CaCdZn₂Se₄ (Pmm2, #25) by r2SCAN → average electron effective mass 0.16 mₑ
BeZn₃Te₂S₂ (C2, #5) by r2SCAN → average electron effective mass 0.18 mₑ
CsKBi₂O₅ (P1, #1) by PBEsol → average electron effective mass 1.28 mₑ
Sn2OFI (Cmme) by r2SCAN → average electron effective mass 0.36 mₑ